Computed values

HfSn2 (Cmcm), -1.5% biaxial strain in the (001) plane / hybrid DFT (HSE06) / lowest optical phonon frequency at Γ (imaginary shown as negative) 63.61 1/cm
Pd$_{3}$Mo (P6$_{3}$/mmc) / PET-OMat-S (machine-learned potential) / lowest optical phonon frequency at Γ (imaginary shown as negative) 83.20 1/cm
In5GaAsPSb4 (Cm) / DFT (r2SCAN) / lowest optical phonon frequency at Γ (imaginary shown as negative) 34.32 1/cm
nickel monosilicide (Pmmn) / hybrid DFT (HSE06) / lowest optical phonon frequency at Γ (imaginary shown as negative) 184.8 1/cm
Ru$_{2}$WNbTa$_{2}$ (Cmmm), -1.5% uniaxial strain along [001] / DFT-PBEsol / lowest optical phonon frequency at Γ (imaginary shown as negative) 101.5 1/cm
cubic perovskite silver tantalate / r2SCAN+D3(BJ) / lowest optical phonon frequency at Γ (imaginary shown as negative) 32.83 1/cm / ε$_{∞}$ (isotropic average) 5.772 / polarization-averaged long-wavelength refractive index 2.402 / optical anisotropy Δn (n$_{e}$ − n$_{o}$) 0.000
CuSr (R$\bar{3}$m), -3% uniaxial strain along [0001], other dimensions held / DFT (r2SCAN) / lowest optical phonon frequency at Γ (imaginary shown as negative) 71.50 1/cm
GeSi2 (P-3m1) / DFT (r2SCAN) / lowest optical phonon frequency at Γ (imaginary shown as negative) 79.81 1/cm / direction-averaged lattice contribution to the thermal conductivity at room temperature 78.67 W/m-K / κ$_{L}$ perpendicular to c at room temperature 86.56 W/m-K / lattice thermal conductivity in the c direction at room temperature 62.88 W/m-K / Tr(κ$_{L}$)/3 at room temperature with zero isotopic mass variance 91.35 W/m-K
Pt$_{2}$Te (P6$_{3}$/mmc) / MACE-MPA-0 (machine-learned potential) / lowest optical phonon frequency at Γ (imaginary shown as negative) 57.60 1/cm
Ca4Pt2FeNiN2 (I4/mmm) / DFT (r2SCAN) / lowest optical phonon frequency at Γ (imaginary shown as negative) 37.03 1/cm
Mg6CuAg (I4/mmm) / PET-OMat-S (machine-learned potential) / lowest optical phonon frequency at Γ (imaginary shown as negative) 60.51 1/cm
magnesium titanate (Pnma), on the lattice of MgSiO3 / DFT (r2SCAN) / lowest optical phonon frequency at Γ (imaginary shown as negative) -113.5 1/cm / ε$_{∞}$ (isotropic average) 5.432 / polarization-averaged long-wavelength refractive index 2.331; vs observed: unstrained MgTiO3 (geikielite (hexagonal), R-3): refractive index = 2.19 (mean index)